Calculated properties

At the rev-vdW-DF2 level, H loss from Si₃H₈* to give SiH₃SiH₂SiH₂* and H* on the Si-terminated (112) facet of tetragonal-phase WSi₂ already carrying 12.9 O adatoms per nm² (in-plane cell area 1.24 nm²) (remark: this method missed its lab check on clean surfaces' barriers; the surface itself rearranges; may include a further rebuilding of the surface) shows a reverse activation barrier from the separately adsorbed products of 1.53 eV and a TS energy vs. gas-phase reactant of 0.46 eV.